Crystal & Case & Theory & Remark & Result \\
\hline
the gas-phase dissociation S2F2⁺ → SSF⁺ + F & parent molecule: disulfur difluoride & ωB97M-V//ωB97X-D3(BJ) & not checked against measurements & dissociation energy at 0 K 2.17 eV \\
gas-phase reaction BF3 + H2S → BF2(SH) + HF & - & ωB97M-V//PBE0-D3(BJ) & not checked against measurements; the barrier from the reactants' complex may be much higher & activation enthalpy at 298 K (one step, from separated reactants) 119.6 kJ/mol; Gibbs energy of activation at 298 K and 1 bar (one step, from separated reactants) 162 kJ/mol; Gibbs energy of activation at 500 K and 1 bar (one step, from separated reactants) 191 kJ/mol; Gibbs energy of activation at 700 K and 1 bar (one step, from separated reactants) 219 kJ/mol \\
dissociation of Al(N(CH3)2)F* into AlF* and N(CH3)2* on Al/Rh-terminated RhAl(110) & - & r2SCAN+rVV10//rev-vdW-DF2 & the same calculation in rev-vdW-DF2 missed its lab check & activation barrier from the adsorbed reactant 0.59 eV \\
NiCl2 + H2 → NiH2Cl2 (gas phase, oxidative addition) & - & PW6B95-D3(BJ) on a saddle from the learned potential OrbMol-v2 & not checked against measurements; DFT didn't confirm this saddle & transition-state electronic energy relative to the separated reactants (quintet path, step 1 of 2) 508.3 kJ/mol; transition-state electronic energy relative to the separated reactants (quintet path, step 2 of 2) 406.4 kJ/mol \\
ferroelectric orthorhombic zirconia & H_O, lattice site of multiplicity 4 and Wyckoff letter a, bonded to 3 Zr and 1 O, bond lengths averaging 2.23 Å & r2SCAN with HSE06 band edges & the carriers may be the host's own; a further charge may be stable; this method missed its lab check & highest stable charge 1 e; lowest stable charge -1 e \\
InGaZnO4 (amorphous, initially bare) after HBr adsorption to a surface coverage of 1.7 per square nanometer & surface unit cell of 1.16 nm² & r2SCAN+rVV10 & a rebuilt layer, which a real surface needn't reach; from a provisional projection; one patch of a glass that a learned potential made & mean ICOHP of the intact back bonds to O before the modification (surface Ga bonded to 1 Br of the added atoms) -5.54 eV; mean ICOHP of the intact back bonds to O after the modification (surface Ga bonded to 1 Br of the added atoms) -5.89 eV \\
Cl-terminated Si(111) (one Cl per top-layer Si atom) & surface Si atom (bonded to 4 Si; 2.8 Å below the surface's top heavy atom; one of 9 alike) & r2SCAN+rVV10 & - & shortest bond length Si-Si 2.35 Å; longest bond length Si-Si 2.36 Å \\
short-circuited Pt(001)/PbTiO3(001)/Pt(001) capacitor with a tetragonal P4mm film & 17 cation planes thick, ending in PbO, at -3% biaxial strain, fcc Pt strained to fit the film, abrupt single-domain model, planes counted from the interface that the polarization points away from & r2SCAN+rVV10 & not checked against measurements & density of states at the Fermi level in cation plane 7 7e-06 per eV per cation; density of states at the Fermi level in cation plane 8 9.7e-07 per eV per cation; density of states at the Fermi level in cation plane 9 7.9e-07 per eV per cation; density of states at the Fermi level in cation plane 10 3.4e-07 per eV per cation; density of states at the Fermi level in cation plane 11 5.3e-06 per eV per cation; density of states at the Fermi level in cation plane 12 7.9e-06 per eV per cation \\